We ran optB88-vdW on Si2GeC (space group No. 115) (remark: doubtful: the cell and its end members may not have kept one structure) and found that its SiGe–SiC mixing energy (F-43m endmembers as reference) is 450.2 meV per atom.
When Si4GeC3 (space group No. 215) is calculated with DFT-LDA, the SiGe–SiC mixing energy (F-43m endmembers as reference) is 404.4 meV per atom.